Calculations on a (11-20)-oriented surface of RuZrN2 in R-3m (6.6 Å slab) with PBEsol (remark: doubtful: it includes the strain energy of another functional's geometry) yield a surface energy of 2.94 J/m2.
With PBE, we obtain for a (11-20)-oriented surface of ZrSiC2 in R3m (6.6 Å slab) a surface energy of 1.34 J/m2.
Calculations on a (010)-oriented surface of ordered WGe0.5Si1.5 in Amm2 (9.2 Å slab) with PBEsol (remark: doubtful: it includes the strain energy of another functional's geometry) yield a surface energy of 2.35 J/m2.
Calculations on a (10-10)-oriented surface of TaTiC2 in R-3m (4.5 Å slab) with PBE (remark: doubtful: it includes the strain energy of another functional's geometry) yield a surface energy of 4.17 J/m2.
Calculations on a (11-20)-oriented surface of GaInPAs in R3m (10.3 Å slab) with PBE yield a surface energy of 0.49 J/m2.
Calculations on a (0001)-oriented surface of α-quartz silicon(IV) oxide (9.1 Å slab) with PBE+D3(BJ) (remark: doubtful: it includes the strain energy of another functional's geometry) yield a surface energy of 2.33 J/m2. Measurements on SiO2 (quartz, P3121) find a mean surface energy of 0.78 J/m² (powder).
With SevenNet-0 (machine-learned potential), we obtain for the (100) surface of ZnSiO3 in C2/m (11.8 Å film) a surface energy of 1.58 J/m2.
With PBE, we obtain for a (001)-oriented surface of titanium(IV) oxide-II in Pbcn (7.4 Å slab) a surface energy of 1.12 J/m2. When TiO2 (rutile, P42/mnm) is measured, the mean surface energy is 2.2 J/m² (surface enthalpy).
With TPSS, we obtain for a (11-20)-oriented surface of ordered AlAs0.5Sb0.5 in R3m (12.7 Å slab) a surface energy of 0.55 J/m2.
With MACE-MPA-0+D3(BJ) (machine-learned potential), we obtain for a (110)-oriented surface of ordered Mg0.5Zn0.5O in P4/mmm (8.5 Å slab) a surface energy of 1.10 J/m2.
With PBE, we obtain for the (110) surface of MgV2O6 in C2/m (12.7 Å film) (remark: doubtful: it includes the strain energy of another functional's geometry) a surface energy of 0.53 J/m2.
With PBEsol, we obtain for the (001) surface of Hf3C2N in I4/mmm (13.7 Å film) a surface energy of 2.04 J/m2.
With LDA, we obtain for a (100)-oriented surface of NiTiGe2 in Pmn21 (9.7 Å slab) (remark: doubtful: it includes the strain energy of another functional's geometry) a surface energy of 1.48 J/m2.
Calculations on a (001)-oriented surface of zinc tin antimonide in P-4m2 (18.8 Å slab) with PBEsol yield a surface energy of 0.20 J/m2.
With SevenNet-0 (machine-learned potential), we obtain for a (100)-oriented surface of Mo5W in C2/m (7.7 Å slab) a surface energy of 2.92 J/m2.
With SevenNet-l3i5 (machine-learned potential), we obtain for a (11-20)-oriented surface of Al5Cu2Ni2Pt in P3m1 (4.0 Å slab) a surface energy of 1.35 J/m2.
Calculations on a (11-20)-oriented surface of Ni2CoSi6 in P-3m1 (5.7 Å slab) with WC (remark: doubtful: it includes the strain energy of another functional's geometry) yield a surface energy of 1.82 J/m2.
With PBEsol+U, we obtain for a (001)-oriented surface of titanium orthosilicate in P2/c (8.9 Å slab) (remark: doubtful: it includes the strain energy of another functional's geometry) a surface energy of 1.30 J/m2.
Calculations on a (100)-oriented surface of ordered Hf0.5Zr0.5O2 in Pmmn (3.6 Å slab) with PET-OMat-S (machine-learned potential) yield a surface energy of 0.84 J/m2.
With r2SCAN+SOC, we obtain for the (11-20) surface of SnGeSeTe in R3m (8.4 Å film) (remark: doubtful: it includes the strain energy of another functional's geometry) a surface energy of 0.19 J/m2.
With SevenNet-l3i5 (machine-learned potential), we obtain for a (110)-oriented surface of tungsten monophosphide in I41md (5.7 Å slab) a surface energy of 1.85 J/m2.
Calculations on the (100) surface of α-ZrSi in Pnma (6.9 Å film) with PBEsol yield a surface energy of 2.55 J/m2.
With PBE, we obtain for the (10-10) surface of Hf2TiCN2 in P-3m1 (5.5 Å film) a surface energy of 2.73 J/m2.
With SevenNet-l3i5 (machine-learned potential), we obtain for a (11-20)-oriented surface of NiFe in R-3m (6.3 Å slab) a surface energy of 1.95 J/m2.
Calculations on a (100)-oriented surface of Zn2MgSeTe2 in Imm2 (4.3 Å slab) with PBEsol yield a surface energy of 0.29 J/m2.
With PBE, we obtain for a (110)-oriented surface of platinum disulphide in Pa-3 (10.3 Å slab) (remark: doubtful: it includes the strain energy of another functional's geometry) a surface energy of 0.21 J/m2.
Calculations on a (10-10)-oriented surface of ordered Mg0.5Zn0.5Se in R-3m (6.6 Å slab) with r2SCAN yield a surface energy of 0.48 J/m2.
Calculations on a (001)-oriented surface of rammelsbergite (nickel diarsenide) in Pnnm (7.1 Å slab) with r2SCAN yield a surface energy of 1.16 J/m2.
Calculations on a (010)-oriented surface of ordered Ta0.75Nb0.25 in Cmmm (7.1 Å slab) with PBEsol (remark: doubtful: it includes the strain energy of another functional's geometry) yield a surface energy of 2.53 J/m2.
With PBE, we obtain for the (11-20) surface of TaSiC2 in P63mc (4.8 Å film) a surface energy of 1.80 J/m2.
Calculations on a (111)-oriented surface of L12 SnMg3 (10.3 Å slab) with PBEsol yield a surface energy of 0.61 J/m2.
With PBE, we obtain for the (110) surface of chalcopyrite CdSnAs2 in I-42d (6.5 Å film) a surface energy of 0.47 J/m2.